DFT results

crystal; space group; method; result
Y-Ru-Al compound Y2Ru3Al; R-3m; DFT (r2SCAN); "number of electrons in occupied 4d states per Y atom 2.1; mean energy of the filled yttrium 4d states measured from the Fermi level -2.24 eV; number of electrons in occupied 4d states per Ru atom 7.3; mean energy of the filled ruthenium 4d states measured from the Fermi level -2.35 eV; number of electrons in occupied 3p states per Al atom 2.2; mean energy of the filled aluminum 3p states measured from the Fermi level -2.94 eV"
Nb-Fe-Ga compound Nb6FeGa2; P-62m; DFT (r2SCAN); "number of electrons in occupied 4d states per Nb atom 4.2; mean energy of the filled niobium 4d states measured from the Fermi level -1.95 eV; number of electrons in occupied 3d states per Fe atom 6.8; mean energy of the filled iron 3d states measured from the Fermi level -2.25 eV; number of electrons in occupied 4s states per Ga atom 1.0; mean energy of the filled gallium 4s states measured from the Fermi level -6.90 eV"
iron hafnium tin oxide Fe2HfSnO6; P1; r2SCAN+U; "number of electrons in occupied 3d states per Fe atom 6.2; mean energy of the filled iron 3d states measured from the valence band edge -3.44 eV; number of electrons in occupied 5d states per Hf atom 1.7; mean energy of the filled hafnium 5d states measured from the valence band edge -5.09 eV; number of electrons in occupied 5s states per Sn atom 0.6; mean energy of the filled tin 5s states measured from the valence band edge -8.17 eV"
cesium thallium telluride Cs3Tl2Te4; C2/c; r2SCAN+rVV10; "number of electrons in occupied 5p states per Cs atom 6.0; mean energy of the filled cesium 5p states measured from the Fermi level -8.97 eV; number of electrons in occupied 6s states per Tl atom 1.5; mean energy of the filled thallium 6s states measured from the Fermi level -6.36 eV; number of electrons in occupied 6p states per Tl atom 1.6; number of electrons in occupied 5s states per Te atom 1.8"
Sr-Ga compound Sr5Ga6; Cmmm; DFT (r2SCAN); "number of electrons in occupied 4s states per Ga atom 1.3; mean energy of the filled gallium 4s states measured from the Fermi level -5.99 eV; number of electrons in occupied 4p states per Ga atom 2.8; mean energy of the filled gallium 4p states measured from the Fermi level -1.63 eV"
V4SiSb2; I4/mcm; DFT (r2SCAN); "number of electrons in occupied 5p states per Sb atom 3.7; mean energy of the filled antimony 5p states measured from the Fermi level -3.73 eV"
Zr-Ta-Mo compound ZrTa5Mo6; Immm; DFT (r2SCAN); "number of electrons in occupied 4d states per Zr atom 3.1; mean energy of the filled zirconium 4d states measured from the Fermi level -1.79 eV; number of electrons in occupied 5d states per Ta atom 3.9; mean energy of the filled tantalum 5d states measured from the Fermi level -1.99 eV; number of electrons in occupied 4d states per Mo atom 5.3; mean energy of the filled molybdenum 4d states measured from the Fermi level -1.86 eV"
HfZnIn; P-6m2; DFT (r2SCAN); "number of electrons in occupied 5d states per Hf atom 3.4; mean energy of the filled hafnium 5d states measured from the Fermi level -2.14 eV; number of electrons in occupied 3d states per Zn atom 9.9; mean energy of the filled zinc 3d states measured from the Fermi level -7.75 eV; number of electrons in occupied 5s states per In atom 1.1; mean energy of the filled indium 5s states measured from the Fermi level -6.92 eV"